Calculated properties

compound; symmetry; functional; formation energy from the elements [eV/atom]
B1 strontium telluride; -; r2SCANh; -2.1
rhombohedral Mn2ZnAl6Sb6Te3; R3, #146; r2SCAN+rVV10; -0.3
CsBaBiUO7; Imma; DFT-HSE06; -2.3
tetragonal Li3Pt2In3; P-4m2, #115; DFT-r2SCAN; -0.6